Calculated properties

Ge7Si4C [Cm, No. 8], neutral germanium monovacancy (VGe) (site 2 of 7), relative to the pure elements, supercell of 36 atoms / DFT (PBEsol) / defect formation enthalpy ΔHf 1.90 eV
Ti3ZnCN [P-3m1, No. 164], selenium-on-carbon substitution (SeC), site fraction 1/8 / r2SCAN meta-GGA / lattice parameter a 3.086 Å / c-axis lattice parameter 18.21 Å / mean dopant–neighbour distance over the 6 closest atoms 2.343 Å / relative change in volume per atom 2.512 %
Hf3Rh2PdGaAl2 [Amm2, No. 38] / DFT (PBEsol) / enthalpy of formation -0.83 eV per atom
Mo10Si5P [C2, No. 5], neutral silicon monovacancy (VSi) (next to 10 Mo), relative to the pure elements, supercell of 32 atoms / DFT (PBEsol) / defect formation enthalpy ΔHf 3.11 eV
ScFeGe [P4/nmm, No. 129], platinum-on-iron substitution (PtFe), site fraction 1/8 / r2SCAN meta-GGA / electronic density of states near the Fermi level (within about 0.4 eV) 0.589 states/eV per atom / spin polarisation in the vicinity of the Fermi level -38.04 % / total spin magnetic moment of the cell 19.99 μ_B / highest spin magnetic moment among all atomic sites 2.953 μ_B
Ti2NbRu3 [P4/mmm, No. 123] / HSE06 hybrid DFT / electronic density of states near the Fermi level (within about 0.4 eV) 0.429 states/eV per atom / G_VRH 107.2 GPa / E_Hill 281.6 GPa / elastic stiffness coefficient c11 417.2 GPa / elastic stiffness coefficient c12 151.0 GPa / elastic stiffness coefficient c13 181.0 GPa
Ti3In, (10-10) thin film, roughly 10 angstroms thick / DFT-LDA (remark: doubtful: the cells may differ in a second way, such as a distortion that only some of them made, so their differences needn't come from the stated change) / electronic density of states near the Fermi level (within about 0.2 eV) 1.456 states/eV per atom
CsKNiCl5 [Imm2, No. 44] / r²SCAN+rVV10 / electron effective mass m* 2.47 mₑ
La5AgSn2 [I4/mmm], Li substituting for Ag, 1 in 4 / r2SCAN meta-GGA / ΔE_sub -0.15 eV
Mg4Pt2GaGe, (11-20) film, about 11 Å thick (on the ordered crystal's own axes), with Cd for the outermost Mg / WC (remark: doubtful) / electronic density of states near the Fermi level (within about 0.2 eV) 0.374 states/eV per atom
TaPtS2Se2 [Cm, No. 8], 2D sheet, thickness 1 layer / r2SCAN meta-GGA (remark: doubtful) / WF 4.81 eV
(001) NaGaAs surface [C2/m, No. 12], 14.2 Å thick film / DFT (PBEsol) / VBM depth below vacuum 3.00 eV